C12H13N3 [P-1]
functional: r2SCAN+SOC
valence spin splitting: 0.00 meV
valence spin splitting coefficient α: 0.00 eV Å
conduction spin splitting: 0.00 meV
conduction spin splitting coefficient α: 0.00 eV Å

Li3NaSiO4 [I41/a]
functional: r2SCAN+SOC
valence spin splitting: 0.00 meV
valence spin splitting coefficient α: 0.00 eV Å
conduction spin splitting: 0.00 meV
conduction spin splitting coefficient α: 0.00 eV Å

C16H14 [P21]
functional: r2SCAN+SOC
valence spin splitting: 0.00 meV
conduction spin splitting: 0.00 meV

C18H15N3O4 [P-1]
functional: r2SCAN+SOC
valence spin splitting: 0.00 meV
valence spin splitting coefficient α: 0.00 eV Å
conduction spin splitting: 0.00 meV
conduction spin splitting coefficient α: 0.00 eV Å